Simulation summary

GGA-PBEsol gives Zr3Sn (I4/mmm, #139) a computed electronic band gap of 0.0 eV. As measured, Zr3Sn (A15, Pm-3n) has a band gap of 0 eV (a metal, no gap).
GGA-PBEsol predicts that AlGa3PN3 (Pm, #6) has a compression modulus of 149 GPa.
r²SCAN predicts that MAX-phase GaNb2C (ε_biax = +1.5% in the (0001) plane) has an average DOS within approximately ±0.2 eV of the Fermi level of 0.437 states/eV per atom, an E_strain of 5.688 meV per atom and a mean in-plane stress σ_∥ (positive = tensile) of 3.983 GPa.
MS-PBEl gives BiHgRbCl6 (P312, #149) a volume per atom of 37 Å3/atom.
HSE gives Al2Ga2InAs5 (I-4m2, #119) (uniaxial [110] strain of +1.5%) a mean transverse normal strain of -0.465 %.
DFT-LDA predicts that BaSrAuAs (F-43m) has a computed electronic band gap of 0.4 eV.
PET-OMat-S (machine-learned potential) gives Ti3ZnC (Pm-3m) a lowest optical phonon frequency at Γ (imaginary shown as negative) of 159.3 cm⁻¹.
WC predicts that PdPtTiMg (F-43m, #216) has a volume per atom of 15 Å3/atom.
rVV10 predicts that Ti3Te5Se (R3, #146) has an a-axis length of 6.566 angstrom, a lattice constant c of 19.67 angstrom, a crystal density of 5.838 g/cm³ and a mean nearest-neighbor separation of 2.698 angstrom.
MACE-MPA-0+D3(BJ) (machine-learned potential) predicts that Ba2Sb2O5 (P21/c) has a compression modulus of 63 GPa.
r²SCAN gives MgTiIrIn (F-43m) a computed electronic band gap of 1.0 eV.
HSE gives CdRhMg4 (P4/mmm, #123) a volume per atom of 19 Å3/atom.
PBEsol on HSE06 bands with spin–orbit coupling gives orthorhombic SiS2 a μ_n (directional avg., T = 300 K) of 80.55 cm²/(V s), a μ_e along the stress axis at room temperature of 78.95 cm²/(V s), an average electron mobility perpendicular to the stress at room temperature of 81.35 cm²/(V s), a μ_h (300 K, directional average) of 26.35 cm²/(V s), a longitudinal hole mobility μ_h (along the stress, T = 300 K) of 8.692 cm²/(V s) and a mean hole mobility transverse to the applied stress at room temperature of 35.18 cm²/(V s).
PET-OMat-S+D3(BJ) (machine-learned potential) predicts that Al3Ga5TeSe7 (P3m1, #156) (-2.25% equibiaxial strain in (0001), other strain components zero) has an E_strain of 9.338 meV per atom and a mean in-plane stress σ_∥ (positive = tensile) of -2.771 GPa.
HSE gives NaAg4Cl5 (I4/mmm) (-0.75% uniaxial strain along [001]) (remark: without LO-TO splitting) a highest phonon wavenumber at q = 0 (without LO–TO splitting) of 196 cm⁻¹.
MACE-MPA-0 (machine-learned potential) predicts that ZnNi2Au (I-4m2, #119) has an elastic stiffness coefficient c44 of 67.20 GPa, an isotropic Poisson ratio (VRH) of 0.355, a longitudinal wave speed c_L in a polycrystal of 4.235 km/s, a transverse elastic wave velocity in the polycrystal of 2.006 km/s and a Debye characteristic temperature from elastic data of 284.0 K.
PET-OMAD-S (machine-learned potential) gives Ga3P2As (P3m1, #156) a volume per atom of 21 Å3/atom.
MS1 gives PdK2H6 (Fm-3m, #225) a volume per atom of 15 Å3/atom.
TPSS predicts that CoPt3 (Pm-3m) (+1.2% shear strain between [110] and [001]) has a computed electronic band gap of 0.0 eV.
r²SCAN gives GaRbTe2 (I4/mcm, #140) a lowest optical phonon frequency at Γ (imaginary shown as negative) of 51.15 cm⁻¹.
GGA-PBEsol predicts that Al3ScInN5 (R3m, #160) has an elastic stiffness coefficient c13 of 91.74 GPa, an elastic stiffness coefficient c33 of 355.8 GPa, an elastic stiffness coefficient c44 of 39.36 GPa, an isotropic Poisson ratio (VRH) of 0.330, a longitudinal wave speed c_L in a polycrystal of 7.785 km/s and a transverse elastic wave velocity in the polycrystal of 3.924 km/s.
PET-OMAD-S (machine-learned potential) gives Ca4Zn2SbAsBi2 (Cm) a lowest optical phonon frequency at Γ (imaginary shown as negative) of 45.46 cm⁻¹.
PET-OMAD-S (machine-learned potential) predicts that NaSbS2 (R3m, #160) has an elastic stiffness coefficient c44 of 10.49 GPa, an isotropic Poisson ratio (VRH) of 0.306, a longitudinal wave speed c_L in a polycrystal of 4.237 km/s, a transverse elastic wave velocity in the polycrystal of 2.238 km/s and a Debye characteristic temperature from elastic data of 262.6 K.
PET-OMat-S (machine-learned potential) predicts that ZrSi2C3 (Imm2, #44) has a compression modulus of 176 GPa.
WC gives HfMoSi4C6 (Pmm2) an average DOS within approximately ±0.4 eV of the Fermi level of 0.189 states/eV per atom.
GGA-PBEsol gives TlSeS (P21/c, #14) a volume per atom of 28 Å3/atom.
PBEsol+D3(BJ) gives La2Na2SeS3 (Cm, #8) an alloy formation enthalpy from the R-3m parent compounds NaLaSe2 and NaLaS2 of 2.837 meV per atom.
r2SCAN-L gives HfBi2CdO6 (R3, #146) (remark: doubtful) an orientationally averaged effective hole mass (harmonic average) of 2.010 m_e.
GGA-PBEsol gives AlInP2 (R3m, #160) (ε_biax = +1% in the (11-20) plane) a volume per atom of 23 Å3/atom.
PET-OMAD-S (machine-learned potential) predicts that HgCu2Br2ClI (P1, #1) has a compression modulus of 19 GPa.
DFT-LDA gives SnGe3SeTe3 (Pm) (-0.5% biaxial strain in the (001) plane) a volume per atom of 26 Å3/atom.
GFN1-xTB (tight binding) gives SnGe6C (P3m1, #156) (uniaxial [0001] strain of +2.25%) an average DOS within approximately ±0.2 eV of the Fermi level of 0.306 states/eV per atom, an E_strain of 4.450 meV per atom and a stress along the uniaxial loading direction (positive for tension) of 2.712 GPa.